Simulation summary

(100)-oriented HfCuGe2 surface in P4/nmm, tetragonal, slab thickness = 7.5 Å
functional: vdW-DF3-opt1
density of states within about 0.2 eV of the Fermi level: 0.627 states/eV per atom

(11-20)-oriented ScAl2 surface in P6/mmm, hexagonal, slab thickness = 8.9 Å
functional: LDA
density of states within about 0.2 eV of the Fermi level: 0.597 states/eV per atom

N2SI2 in P21/c
functional: MS1
hole mass (harmonic mean over directions): 1.286 m_e

Fe2Pt3Ni in P4/mmm, (110) surface, 3.8 Å film
functional: PBEsol
surface energy: 2.47 J/m²

Ge2ZrF8 in C2/m, monoclinic
functional: LDA
remark: doubtful: it includes the strain energy of another functional's geometry
formation energy: -3.00 eV per atom

TiIr2Al in I4/mmm, tetragonal, Ag incorporated on the Ir sublattice, site fraction 1/16
functional: r2SCAN
substitution energy: 2.56 eV

Nb3S4 in P6_3/m, hexagonal, Fe incorporated on the Nb sublattice, site fraction 1/12
functional: r2SCAN
lattice constant a: 9.631 Å
lattice constant c: 3.398 Å
mean distance from the doped site to its 8 nearest neighbours: 2.601 Å
change in volume per atom: 0.057 %

CoAl6Si2 in P31m
functional: M06-SX
density of states within about 0.4 eV of the Fermi level: 0.168 states/eV per atom

(010)-oriented UCdO4 surface in Cmmm, orthorhombic, slab thickness = 7.1 Å
functional: HSE06
computed smallest direct gap: 3.806 eV

(10-10)-oriented In2S surface in P31m, trigonal, slab thickness = 11.4 Å
functional: LDA
remark: doubtful: the gap is so narrow that the bands may be crossed or inverted
computed smallest direct gap: 0.295 eV

(110)-oriented Co5GeSi4 surface in P4/m, tetragonal, slab thickness = 4.5 Å
functional: r2SCAN
work function: 4.73 eV

(101)-oriented Ti4CoBi2 surface in I4/mcm, tetragonal, slab thickness = 10.9 Å
functional: PBEsol
mean distance to the nearest neighbour: 2.531 Å
distance between the film's outermost nuclei: 9.877 Å
shortest distance between two atoms: 2.236 Å

Hf4Sb2AsP in P-3m1, (11-20) surface, 7.6 Å film
functional: HISS
remark: doubtful: it includes the strain energy of another functional's geometry
surface energy: 1.60 J/m²

tau-MnAl in P4/mmm, tetragonal
functional: r²SCAN+rVV10
density of states within about 0.4 eV of the Fermi level: 0.515 states/eV per atom
spin polarisation near the Fermi level: -41.39 %
largest spin moment on one atom: 2.826 μB
experiment: MnAl (τ, P4/mmm): ordered moment 1.94 μB (for Mn)

CsK2RhO2 in I4/mmm, tetragonal, neutral K on the Cs site, 30-atom supercell
functional: r2SCAN
net spin moment of the cell: 10 μB
largest spin moment on one atom: 1.185 μB

La8SiGe5 in I-4, As substituting for Ge (site 2 of 2), 1 in 10
functional: r2SCAN
lattice constant a: 9.377 Å
lattice constant c: 9.370 Å
mean distance from the doped site to its 8 nearest neighbours: 3.262 Å
change in volume per atom: -0.469 %